compound, space group, case, functional, remark, result
Cu2 Gd2 In1 (201), P4/mbm, "Cu-terminated, with Gd beneath", r2SCAN meta-GGA, -, work function 3.39 eV
ferroelectric orthorhombic hafnium oxide, -, oxygen–hafnium divacancy (VO–VHf), HSE06 hybrid DFT, v_Hf–v_O(-6) may not be converged; shallow levels aren't counted, lowest stable charge -6 e
ordered Sr0.5Ca0.5O2 (100), C2/m, "O-terminated, with O and SrCa beneath", r2SCAN meta-GGA, -, tensile surface stress averaged over directions 1.6 N/m
post-titanite CaGe2O5 (010), -, "terminated by a half layer of Ge2O2, with O beneath", r2SCAN meta-GGA, -, surface energy 1.40 J/m2
hexagonal zinc sulfide, -, Zn self-interstitial (Zn_i), DD-RSH-CAM, further charges may be stable, emission width at 300 K (hole capture at charge +1) 0.49 eV
As4 Ca3 Ga2 (010), Pnnm, "Ca-terminated, with As beneath", r2SCAN meta-GGA, -, outer atoms move out from slab middle (Ca) -0.24 Å
ordered CdTe0.25Se0.75 (11-20), R3m, "Cd4TeSe3-terminated, with Cd4TeSe3 beneath, from the bulk band edges", HSE06 hybrid DFT, -, ionization energy 5.65 eV
chalcopyrite-type zinc tin phosphide, -, Li-on-Zn substitution (LiZn), r2SCAN with HSE06 band edges, -, transition level above valence band (0/-1) 0.04 eV; transition level below conduction band (0/-1) 1.63 eV
V0.033B0.967N, P6_3/mmc, substitutionally disordered alloy, HSE06 hybrid DFT, "The cell didn't keep the structure that is given, since its atoms moved up to 1.1 Å from their sites, so its values are those of a distorted form", calculated band gap 3.28 eV
Eu1 Si1 Zn1 (10-12), P6_3/mmc, "ZnSi-terminated, with 2 Eu beneath", r2SCAN meta-GGA, -, moment within spheres of topmost atoms (Eu) 6.81 μB
As2 La1 O2 Y1 Zn2, P4mm, -, r2SCAN with HSE06 band edges, -, p type limit above valence band -0.44 eV; n type limit below conduction band 0.54 eV
KNa2P3O9, P-1, "Cl on O's site, site 2i at 0.39 0.11 0.23, in the growth that favours it most", r2SCAN with HSE06 band edges, -, formation energy with Fermi level in mid gap 1.66 eV